Crystal  Method  Remark  Thermodynamic energy threshold E_thr at 0 K [eV]
gas-phase ion-pair formation e⁻ + GeCl2(NMe3) → GeCl(NMe3)⁺ + Cl⁻ + e⁻  B2GP-PLYP-D3(BJ)//ωB97X-D3(BJ)  not checked against measurements  6.56
O⁻ + TaI⁺ ion-pair channel of gas-phase TaOI under electron impact  r2SCAN-D4//ωB97X-D3(BJ)  not checked against measurements; a ground state's spin is unsure  13.88